ωB97M-V//PBE0-D3(BJ) predicts that the gas-phase reaction Mo((CH3)3CN)2(N(CH3)2)2 → Mo(CH3C(CH3)N)((CH3)3CN)(N(CH3)2)2 + CH3 (remark: not checked against measurements) has a Δ$_r$H(298 K) of 258.2 kJ mol⁻¹.
r2SCAN+rVV10//rev-vdW-DF2 predicts that the reaction Ir(CH2CHCHCH2)Cp(g) + 30/13 H2O(g) → Ir(s) + 10/13 CpH(g) + CH2CHCHCH2(g) + 15/13 CO2(g) + 5/2 H2(g) (remark: this method missed its lab check, putting depositions too far uphill) has an electronic reaction energy ΔE$_r$ of 0.58 eV, a thermodynamic driving force as ΔG of reaction at 200 °C, each gas at 1 bar of -1.26 eV, a thermodynamic driving force as ΔG of reaction at 300 °C, each gas at 1 bar of -1.54 eV and a thermodynamic driving force as ΔG of reaction at 400 °C, each gas at 1 bar of -1.83 eV.
r2SCAN gives interstitial Ar in ZrSiO4 (I41/amd) a Q$_{Bader}$(Ar), q = 0 of -0.05 e.
PBEsol gives La4Rh3 (I-43d) (r2SCAN structure) a v$_F$ (Fermi-surface average) of 2.92 ×10⁵ m/s.
r2SCAN-D4//ωB97X-D3(BJ) gives dissociative electron ionization of gaseous RuH$_2$(CO)$_3$ to CO, rearranged RuH$_2$(CO)$_2$⁺ and 2e⁻ (remark: not checked against measurements) a thermodynamic threshold energy at 0 K of 10.20 eV.
r2SCAN predicts that Zr at the coincidence interface of Ru(0001) with β-Si$_3$N$_4$(0001) (substituting on the most compressed Ru site, one solute atom per 1.58 nm², matched at 25:3 surface cells, rotated by 30°, Si$_3$N$_4$ strained by 2.6% and 2.6%) (remark: not checked against measurements; an idealized interface, with no sites tried inside the Si3N4) has a segregation energy from substitutional solution in bulk ruthenium (negative when the solute is bound) of -0.92 eV.
PBE0-D3(BJ)/SMD//B3LYP-D4 predicts that the conversion of HF and Si(OH)$_3$(CH$_2$NH$_2$) to CH$_3$(NH$_2$) and SiF(OH)$_3$ in an aqueous medium (1 M undissociated species in pure water, implicit solvent only) (remark: checked against only a few measurements; the continuum hydrates HF too weakly) has a ΔG at 25 °C of -146.1 kJ mol⁻¹.
r2SCAN+rVV10 predicts that one Au atom adsorbed on O-covered TiN(111) (1 ML O at the positions of the next N plane) (remark: this method missed its lab check on metal adatoms; an idealized termination; one such structure, met by chance) has an adsorption energy of the atom from vacuum, after it has incorporated into or reconstructed the surface of -1.914 eV.
CCSD(T)//ωB97X-D3(BJ) predicts that the protolytic elimination of CH$_4$ from Si(CH$_3$)$_4$ + HCl to form SiCl(CH$_3$)$_3$ in the gas phase (remark: the same calculation in ωB97M-V missed its lab check on activation energies) has a ΔH‡ (298 K, singlet path, vs. separated reactants) of 160.0 kJ mol⁻¹.
harmonic transition-state theory on RPBE//rev-vdW-DF2 gives decomposition of adsorbed CCCC to 2 C2* on tetragonal WSi$_2$(112) terminated by Si (remark: the saddle has no imaginary mode on a rigid slab; the surface itself rearranges) a lg(k$_{fwd}$/s⁻¹) at 200 °C of -5.4, a lg(k$_{fwd}$/s⁻¹) at 300 °C of -2.0, a lg(k$_{fwd}$/s⁻¹) at 400 °C of 0.4 and a log10 k$_b$ (s⁻¹ per site, unit coverages) at 300 °C of 3.4.
HSE06 ΔSCF on r2SCAN+rVV10 geometries predicts that a surface O atom (bonded to H and Si, and to Zr of the adsorbate; level with the adsorbate-free surface's top heavy atom) beside intact adsorbed ZrI4 on α-cristobalite SiO$_2$(101) surface with 4.9 single silanol groups per nm² (adsorbed at an areal density of 0.61/nm²) (remark: its lab check passed, but had no case like this) has an O 1s binding energy (referenced to the vacuum level of the adsorbate-free surface, calibrated to one measured line) of 539.02 eV and an O 1s core-level shift with respect to the substrate line of 1.07 eV.
r2SCAN with semicore states predicts that an O atom (bonded to 2 Ga and 1 Zn at 1.83 to 1.95 Å) in underdense amorphous InGaZnO$_4$ of density 5.24 g/cm³ (pristine structure from quench run 4) (remark: such values missed their lab check; a learned potential made the glass) has a ¹⁷O NMR quadrupolar coupling parameter C_Q of 5.38 MHz.
transition-state theory on rev-vdW-DF2//r2SCAN+rVV10 predicts that the reaction Hf(NMe2)4 → C8H23HfN4* + H* (by C-H scission; Hf(NMe2)4 = tetrakis(dimethylamido)hafnium) at a full inhibitor layer of butylphosphonic acid (bound by BuPO3H2 → PC4H10O3* + H*; 3.8 per nm²) on bare C54-TiSi2(001) (1.57 nm² cell, gas at 10 Pa) (remark: not checked against measurements; an unconfirmed saddle; the slab has a lower form; with estimated vibrations) has a log10 of the surface reaction rate constant relative to the adsorbed state, k in s⁻¹, T = 250 °C of -8.5.
PBEsol ΔSCF on r2SCAN+rVV10 geometries predicts that a surface Zn atom (bonded to 4 O; 1.2 Å below the adsorbate-free surface's top heavy atom; one of 2 alike) beside the adsorbed product of the step O-H* + ZnEt2 → O-ZnEt* + C2H6 on hydroxylated wurtzite ZnO(0001), with 5.6 bridging OH per nm² (coverage 0.92 per nm²) (remark: its lab check passed, but had no case like this; the slab has an unscreened polarization field; the slab's own field lowers the top's lines by roughly 0.2 eV against the substrate's; the product may have lower forms) has a Zn 2p3/2 core-level shift with respect to the substrate line of 0.25 eV.
LAK ΔSCF on r2SCAN geometries predicts that an O atom (of a hydroxyl; neighbours In at 2.24 Å (which has 6 O), In at 2.40 Å (6 O), In at 2.44 Å (6 O); H at 0.967 Å; 0.97 Å from the defect) at an O vacancy holding two H (charge +2; as one H on metal and a hydroxyl; the missing O was bonded to 4 In; nearest metals In at 2.1 Å, In at 2.2 Å, In at 2.3 Å, In at 2.3 Å and In at 3.4 Å) in amorphous In-Ga-Zn-O (In:Ga:Zn = 10:1:1) (remark: a learned potential made the glass; without the cell's charged background, about 0.2 eV higher per unit of positive charge) has a ΔBE(O 1s) relative to the O mean in the defect-free film of 1.86 eV.
r2SCAN+rVV10 gives Ag_5 cluster on the clean Ta-terminated θ-TaN(0001) surface (non-reacted adsorption configuration) (remark: this method missed its lab check; the slab's magnetism may be an artefact) an energy of the heaped or upright form less the flat-lying form of 1.19 eV.
rev-vdW-DF2 predicts that the reaction MoOCl4* → MoCl4* + O* on Si-terminated tetragonal MoSi2(112) (remark: this method missed its lab check; the surface itself rearranges; an earlier saddle may be higher; it probably has a faster way to split; only an estimate, as no saddle converged; further bonds break past the saddle) has an activation energy from the adsorbed reactant of 0.25 eV and a saddle-point energy with respect to the gaseous reactant of -2.67 eV.
HSE06 predicts that the point defect $\mathrm{Mo_{Al}}$ in w-AlN (Δμ$_i$ = 0 for all elements, relative to the elemental phases) (remark: a hybrid suits this metal reservoir poorly; not checked against measurements) has a formation energy ΔE$_f$ with the Fermi level at the center of the bandgap of 4.56 eV, a ground-state defect charge for E$_F$ − E$_V$ = E$_g$/2 of 1 e, a formation energy in the +3 charge state with the Fermi level at the valence band maximum of -0.90 eV, a formation energy in the +2 charge state with the Fermi level at the valence band maximum of 0.14 eV, a formation energy in the +1 charge state with the Fermi level at the valence band maximum of 1.76 eV and a formation energy in the 0 charge state with the Fermi level at the valence band maximum of 5.52 eV.
optB88-vdW on rev-vdW-DF2 geometries gives an ordered monolayer of the thiol C12H26S (R-SH → RS* + ½ H2, R = dodecyl) on clean Cu(100) single-crystal surface (2-molecule cell, 4.51 molecules/nm²) (remark: this kind of calculation missed its lab check; without the metal adatoms that real thiolates bind; such changes were mostly too negative; noisy by about 0.05 eV) a Φ$_{coated}$ − Φ$_{uncoated}$ of -1.87 eV.
transition-state theory on ωB97M-V//PBE0-D3(BJ) with Lindemann falloff gives the gas-phase reaction SiH2Cl2 → SiCl2 + H2 (remark: this method missed its lab check on main-group rates) a log10(k$_{uni}$/s⁻¹) at 300 °C, 100 Pa N$_2$ buffer gas of -14.7.
HISS gives Ge on N's site in wurtzite GaN (P63mc) (net spin 0 μB at charge +5 and 1 μB at charge +4, in a metastable form at charge +4) (remark: it has rearranged away from the named sites; the same atoms are lower as another defect; one charge is never the lowest (negative U); an unsure charge correction; the carrier changes its orbital on the way; from an extrapolated curve; such barriers missed their lab check, and real ones can be far lower) a classical barrier for electron capture at charge state +5 (configuration-coordinate diagram) of 0.26 eV.
rev-vdW-DF2 predicts that a parallel bilayer of InSe sliding from AbbA BccB to AbbA CaaC stacking (under a vertical pressure of 1 GPa, sites lettered from the bottom, anions in capitals) (remark: the same calculation in r2SCAN+rVV10 missed its lab check; sensitive to the choice of valence shells) has a shear soliton width (Frenkel-Kontorova model) of 2.67 nm.
PBE0-D3(BJ) predicts that gaseous [InH2(NEt2)]2 has a total dipole moment of 0.23 D, an energy of the highest occupied molecular orbital of -6.72 eV, a theoretical energy difference between the LUMO and the HOMO of 6.45 eV, a vibrational zero-point energy of 798.9 kJ mol⁻¹, a standard molar entropy at 298 K of 579 J/(mol K) and a calculated harmonic wavenumber of the strongest IR absorption band of 581 cm⁻¹.
ωB97M-V//ωB97X-D3(BJ) gives the gas-phase dissociative electron attachment e⁻ + ReO2(OMe) → ReO(OMe)⁻ + O (remark: not checked against measurements) a thermodynamic threshold energy at 0 K of 5.13 eV.